Calculated properties

formula & space group & case & functional & remark & result \\
\hline
SrSbS2I & P21/m & (010) surface, 13.1 Å film & HISS & doubtful: it includes the strain energy of another functional's geometry & γ$_{surf}$ 0.23 J m⁻² \\
tetragonal TaTiSi & P4/mbm & - & DFT-r2SCAN & - & bulk modulus B 188 GPa \\
Fe4Co3Ni & Pmmm & neutral Co vacancy (8-fold site), 32-atom cell & DFT-PBEsol & - & N(E) within ~0.4 eV of E$_F$ 0.946 states/eV per atom; spin polarization ratio near the Fermi energy -66.15 %; cell spin magnetic moment 65.2 Bohr magnetons; maximum local spin moment 2.789 Bohr magnetons \\
hexagonal MgPd$_3$Au$_3$ & P6$_3$/m & Ag$_{Pd}$, substituted fraction x = 1/12 & DFT-HSE06 & doubtful: it includes the strain energy of another functional's geometry & substitutional energy 0.42 eV \\
trigonal SrIrCoO$_6$ & P312 & - & DFT-HSE06 & doubtful & calculated minimum direct band gap 1.155 eV \\
monoclinic Mg$_{12}$CSe$_{11}$ & Cc & pair arrangement: intermediate & DFT-r2SCAN & - & calculated maximum gap around the Fermi energy 1.589 eV; calculated E$_{gap}$ (HOMO-LUMO) 1.259 eV \\
orthorhombic Y$_2$Pd$_4$GaGe$_3$ & C222 & Bi$_{Ge}$ (4-fold site), substituted fraction x = 1/9 & DFT-PBEsol & - & substitutional energy 1.15 eV \\
Ta2NbFe8Ga & P3m1 & neutral Fe vacancy (site 4 of 4), 36-atom cell & DFT-r2SCAN & doubtful: the cells may be in different spin or electronic states, so their differences needn't come from the stated change & average outward displacement of the defect's nearest neighbors -0.049 Å; maximum change in position of a host atom 0.155 Å \\